DFT results

| crystal | case | theory | remark | reactant adsorption energy (negative if bound) [eV] | ΔE_rxn (separated reactants → separated products) [eV] | ΔE_rxn (separated reactants → separated products, best site found) [eV] | energy change on going from infinitely separated reactants to surface-bound products, before any desorb [eV] | energy required to desorb the gaseous product [eV] |
|---|---|---|---|---|---|---|---|---|
| OH-terminated α-cristobalite SiO2(101) with 4.9 OH nm⁻² as single silanols | reaction O-H* + SiI4 → O-SiI3* + HI (first ligand exchange), cell area 1.63 nm² | r2SCAN+rVV10 | not checked against measurements | -0.64 | -0.49 | -0.68 | -0.90 | 0.41 |